| Crystal | Space group | Case | Theory | Remark | Result |
|---|---|---|---|---|---|
| bare W(110) | - | band of the bend of CH bonded to two C and W (mixed with the C-C stretch of CH bonded to two C and W; bend of CH bonded to two C and two W; the 3rd highest in wavenumber of 7 such; one mode per cell) at the reacting site after the step aniline → NHPh* + H* (aniline dissociates at a bond to H), 1.1 nm² cell | rev-vdW-DF2 | such values missed their lab check in r2SCAN+rVV10; the product may have lower forms | harmonic wavenumber 1052 cm-1 |
| the aqueous cleavage of the Si-N bond of Si(NH2)3-N(SiH3)2 (a cluster model of silicon nitride) by water (helped by H2PO4⁻) | - | 3 further explicit waters, etchant at 1 mol/L, associative path | ωB97M-V/SMD//B3LYP-D4 | this method missed its lab check; the change with temperature is unreliable; another of the molecules may react from a side branch more easily; a lower path may exist; ωB97M-V's Si-N barriers are far below those from measured etch rates | Gibbs energy barrier at 80 °C (largest rise from the reactants or any minimum reached first) 61.2 kJ/mol; log10 of the Eyring rate per bond in s⁻¹ (80 °C, 1 mol/L of etchant) 3.8; Gibbs energy barrier at 160 °C (largest rise from the reactants or any minimum reached first) 76.7 kJ/mol; log10 of the Eyring rate per bond in s⁻¹ (160 °C, 1 mol/L of etchant) 3.7 |
| IGZO | P2/m, monoclinic | nitrogen–nitrogen defect pair (N_O–N_O), Ga and Zn ordered in rows, charge +1, spin 1/2, on the O site with 2 Ga and 2 Zn at a mean 1.99 Å and the O site with 2 Ga and 2 Zn at a mean 1.99 Å, about C2h symmetry, nucleus: Zn with 4 O at 1.97 to 2.25 Å and 1 N at 2.29 Å, 2.29 Å from the atom with the most spin, mean of 4 alike | PBEsol on HSE06 geometries | the isotropic part lacks core polarization | isotropic ⁶⁷Zn hyperfine coupling a 24.7 MHz; axial ⁶⁷Zn hyperfine coupling b (A∥ = a + 2b) 2.80 MHz |
| gas-phase protolysis Ni(EtCp)2 + N2H4 → Ni(NH2NH)(EtCp) + EtCpH | - | EtCpH: 1-ethylcyclopentadiene | transition-state theory with Eckart tunneling on ωB97M-V//ωB97X-D3(BJ) | this method missed its lab check on rates; needs a change of spin, so may be far slower | log10 of the reaction probability per collision (100 °C, triplet path, high-pressure limit) -23.1; log10 of the reaction probability per collision (200 °C, triplet path, high-pressure limit) -19.4; log10 of the reaction probability per collision (300 °C, triplet path, high-pressure limit) -17.0; log10 of the reaction probability per collision (400 °C, triplet path, high-pressure limit) -15.2 |
| wurtzite GaN alloyed with Li and Ti at 2.08% and 4.17% of the cation sites, respectively | - | fully relaxed, one Ga45Ti2LiN48 SQS, lowest unconstrained polarization switching pathway found for 48 f.u. | PBEsol | not checked against measurements | switching barrier 104.5 meV per formula unit |
| reaction Ta(CH3)3Cl2* → Ta(CH3)3Cl* + Cl* on Si-terminated TaSi2(10-12) precovered with 6.5 CH3 per nm² | - | A = 1.53 nm² | optB88-vdW//rev-vdW-DF2 | the same calculation in rev-vdW-DF2 missed its lab check on clean surfaces' barriers; the surface itself rearranges; the saddle has no imaginary mode on a rigid slab; the layer rearranges into a higher form than its reference, and a lower one may exist | activation barrier from the adsorbed reactant 1.96 eV |
| aqueous conversion of [Mn(NH3)5(H2O)]³⁺ (octahedral, quintet) to [Mn(NH3)5]³⁺ (square pyramidal, quintet) | - | mass-balanced with liquid-phase water | LC-ωPBE-D3(BJ)/SMD//B3LYP-D4 with no outer waters | not checked against measurements | standard Gibbs energy change at 25 °C 19.3 kJ/mol |
| dissociation of adsorbed MoOCl4 into adsorbed MoCl4 and O on the Cl-covered, Si-terminated Mo3Si(110) surface (7.4 Cl nm⁻²) | - | A = 1.35 nm² | harmonic transition-state theory on optB88-vdW//rev-vdW-DF2 | the same calculation in rev-vdW-DF2 missed its lab check on clean surfaces' barriers; the layer rearranges into a higher form than its reference, and a lower one may exist; any barrier to entering the layer is left out; may be too fast, as any rise to the separated fragments isn't counted | log10 of the reaction probability per collision from the gas (300 °C, if the layer doesn't block it) -8.4 |
| zirconium disilicide | Cmcm, orthorhombic | free-standing 0.99 nm thick (010) film, 6 atomic layers, Si termination top and bottom, bulk-truncated d12(Si–Zr) = 2.14 Å | r2SCAN | - | relaxed interlayer spacing (layers 1 and 2 from the top) 2.217 Å; relaxed interlayer spacing (layers 2 and 3 from the top) 0.736 Å; relaxed interlayer spacing (layers 3 and 4 from the top) 1.589 Å |
| interstitial H near the interface of orthorhombic Hf0.5Zr0.5O2(100) on amorphous Al2O3 | - | 6.4 Å into the orthorhombic Hf0.5Zr0.5O2 from interface 1, bonded to 1 O at charge +1, bonded to 1 Hf + 2 Zr at charge -1 | HSE06 | one site in one model; this method missed its lab check | transition level above valence band of orthorhombic Hf0.5Zr0.5O2 (+1/-1) 3.88 eV; transition level below conduction band of orthorhombic Hf0.5Zr0.5O2 (+1/-1) 1.68 eV; transition level above valence band of amorphous Al2O3 (+1/-1) 3.68 eV; transition level below conduction band of amorphous Al2O3 (+1/-1) 1.76 eV |
| amorphous In-Ga-Zn oxide (In:Ga:Zn = 1:4:1) | - | O atom (bonded to 1 In, 2 Ga and 1 Zn; 3.55 Å from the defect) at interstitial H (charge -1; as H on metal; nearest metals Zn at 1.7 Å, Zn at 1.7 Å, Ga at 2.6 Å, Ga at 3.1 Å and In at 3.3 Å) | HSE06 on r2SCAN geometries | such values missed their lab check; a learned potential made the glass; usually not the lowest form at this charge | quadrupole coupling C_Q of ¹⁷O -3.35 MHz |
| α-germanium | - | tin-vacancy complex (Sn_Ge–V_Ge), lowest formation energy configuration for each q | DD-r2SCAN | - | lowest principal value of the elastic dipole (positive if it expands the crystal) (charge -2, Fermi level at the valence band top) -21.1 eV; middle principal value of the elastic dipole (positive if it expands the crystal) (charge -2, Fermi level at the valence band top) 0.8 eV; highest principal value of the elastic dipole (positive if it expands the crystal) (charge -2, Fermi level at the valence band top) 0.8 eV |
| amorphous InGaZnO_x (In/Ga/Zn molar ratio 10/1/1) | - | H atom (neighbours Ga at 1.64 Å (which has 4 O), In at 2.16 Å (5 O); nearest O at 2.61 and 2.66 Å) at an O vacancy holding one H (charge 0; as H on metal; the missing O was bonded to 3 In and 1 Ga; nearest metals Ga at 1.8 Å, In at 2.3 Å, In at 2.5 Å, In at 2.8 Å and In at 3.5 Å) | r2SCAN | a learned potential made the glass; it may ionize in a larger cell; this form is never the stable one in HSE06 | net s spin on the atom (in its PAW sphere) 0.006 electrons |
| polar o-phase (Pca21) ZrO2(001) with CoAl(110) top and bottom contacts shorted together | - | 8 cation planes thick, CsCl-type CoAl strained to fit the film, abrupt single-domain model, polarization counted from cubic fluorite, polarized from bottom to top, with one O moved from the film's outermost layer into the electrode at the top interface, one per 80 Å², neutral cell, planes counted from the interface that the polarization points away from | r2SCAN+rVV10 | not checked against measurements; the electrode is strained by up to 6.5% | density of states at the Fermi level in cation plane 1 0.037 per eV per cation; density of states at the Fermi level in cation plane 2 0.0027 per eV per cation; density of states at the Fermi level in cation plane 3 0.00012 per eV per cation; density of states at the Fermi level in cation plane 4 1.1e-05 per eV per cation; density of states at the Fermi level in cation plane 5 2.9e-05 per eV per cation; density of states at the Fermi level in cation plane 6 0.00032 per eV per cation |
| SiH3Cl adsorbed on Ni-terminated δ-Ni2Si(100) (axes b < a < c) precovered with 22.9 Ni per nm² | - | 1.05 nm² cell | optB88-vdW//rev-vdW-DF2 | the same calculation in rev-vdW-DF2 missed its lab check on clean surfaces; an adsorbed state may be short-lived; it may split as it lands | adsorption energy (negative if bound) -1.73 eV; change in adsorption energy from the clean surface (positive if weaker) -0.03 eV |
| rhodium aluminide | Pm-3m, cubic | copper diffusing by the vacancy mechanism, Al-substitutional, in a pair with V_Al, rich limits at Δμi = 0 or zero vacancy formation energy, whichever is reached first, without other compounds | PBEsol on r2SCAN geometries | the same calculation in r2SCAN missed its lab check; diffusion in real samples may be far faster | activation energy of diffusion with equilibrium vacancies (Rh-rich) 2.57 eV; activation energy of diffusion with equilibrium vacancies (Al-rich) 4.51 eV |
| SiClN(CH3)2* dissociation to N(CH3)2* + SiCl* on Mo5Si3(110)-Si | - | - | harmonic transition-state theory on optB88-vdW//rev-vdW-DF2 | the same calculation in rev-vdW-DF2 missed its lab check on barriers | log10 of the forward rate constant in s⁻¹ (200 °C) 1.8; log10 of the forward rate constant in s⁻¹ (300 °C) 3.5; log10 of the forward rate constant in s⁻¹ (400 °C) 4.7; log10 of the backward rate constant in s⁻¹ (300 °C, per site at unit coverages) 1.8 |
| α-cristobalite SiO2(101) surface with 4.9 single silanol groups per nm² | - | band of the O-H stretch of weakly hydrogen-bonded OH bonded to Si (the higher in wavenumber of 2 such; 3 modes per cell) at the reacting site before the step O-H* + SiMe3Cl → O-SiMe2Cl* + CH4, simulation cell of 1.6 nm² | r2SCAN+rVV10 | such values missed their lab check in r2SCAN+rVV10; rough for a hydrogen-bonded group | anharmonic wavenumber (Morse estimate) 3582 cm-1 |
| SiH3SiH2SiH2 on Si/Ti-terminated Ti5Si3(0001) | - | - | optB88-vdW//rev-vdW-DF2 | the same calculation in rev-vdW-DF2 missed its lab check; the program warned about an electronic state; an adsorbate has partly split; some starts fell apart, so it may be short-lived | formation energy (against SiH4(g) and H2(g)) -2.73 eV |
| [Te(C4H2O6)(OH)4]²⁻ dianion in the aqueous phase | - | octahedral, singlet, ligand bound by 2 alcohol O; ligand, in any protonation state: L-tartrate | ωB97M-V/SMD//B3LYP-D4 with no outer waters | - | intrinsic atomic orbital charge on Te 2.77 e; intrinsic atomic orbital charge on the L-tartrate ligand -2.74 e; mean intrinsic atomic orbital charge per hydroxide ligand -0.51 e; intrinsic atomic orbital charge on the most positive H 0.416 e |
| beta-silicon nitride | - | aluminum–hafnium defect pair (Al_Si–Hf_Si), charge 0, spin 1/2, about Cs symmetry, nucleus: Si with 4 N at 1.69 to 1.77 Å, 3.39 Å from the atom with the most spin, mean of 2 alike | r2SCAN on HSE06 geometries | the isotropic part lacks core polarization | isotropic ²⁹Si hyperfine coupling a 5.43 MHz; axial ²⁹Si hyperfine coupling b (A∥ = a + 2b) -0.48 MHz |
| HZO | Cmmm, orthorhombic | calcium-on-hafnium substitution, Δμi = 0 for all elements, relative to the elemental phases | r2SCAN with HSE06 band edges | not checked against measurements | formation energy with Fermi level in mid gap 3.38 eV; most stable charge with Fermi level in mid gap -2 e |
| homogeneous gas-phase protolytic reaction between Al(NH2)2F and NH3 producing Al(NH2)3 and HF | - | - | ωB97X-D3(BJ) | - | Al-N distance (new bond in the first product) 1.77 Å; Al-N Mayer bond order (new bond in the first product) 1.17; Hirshfeld charge on the Al in the first product 0.60 e; H-F distance (new bond in the second product) 0.93 Å; H-F Mayer bond order (new bond in the second product) 0.97 |
| reaction Hf(MeCp)(NH2)* + H* → Hf(NH2)* + MeCpH* on Hf/N-terminated HfN(100) | - | MeCpH: 1-methylcyclopentadiene | optB88-vdW//rev-vdW-DF2 | this method puts whole depositions too far uphill | reaction energy (each species adsorbed separately) 1.90 eV |